DFT results

| Formula | Symmetry | Method | Result |
|---|---|---|---|
| PbPtO4 | P2/m, monoclinic | MACE-MPA-0 (machine-learned potential) | shear modulus (Hill average) 53.24 GPa; Young's modulus (Hill average) 132.7 GPa; Poisson's ratio (Hill average) 0.246; longitudinal speed of sound in a polycrystal 4.020 km/s; transverse speed of sound in a polycrystal 2.332 km/s; elastic Debye temperature 326.2 K |
| SrCdAgSn2 | I-4m2 | PET-OMat-S (machine-learned potential) | shear modulus (Hill average) 13.01 GPa; Young's modulus (Hill average) 35.47 GPa; elastic constant C11 65.83 GPa; elastic constant C12 26.21 GPa; elastic constant C13 31.83 GPa; elastic constant C33 80.11 GPa |
| In3B2AsSb4 | R3m, rhombohedral | PET-MAD-S 1.6 (machine-learned potential) | shear modulus (Hill average) 27.31 GPa; Young's modulus (Hill average) 70.11 GPa; elastic constant C11 83.01 GPa; elastic constant C12 28.93 GPa; elastic constant C13 35.57 GPa; elastic constant C33 133.8 GPa |
| Hg3Zn3Se2S2Te2 | Cm | Stillinger-Weber (force field) | shear modulus (Hill average) 24.77 GPa; Young's modulus (Hill average) 65.91 GPa; highest zone-centre vibration of the computed cell 412.6 cm⁻¹; energy of mixing from Hg3Zn3Se4Te2 and Hg3Zn3S4Te2 in the Cm structure -4.805 meV/atom; Poisson's ratio (Hill average) 0.331; longitudinal speed of sound in a polycrystal 3.812 km/s |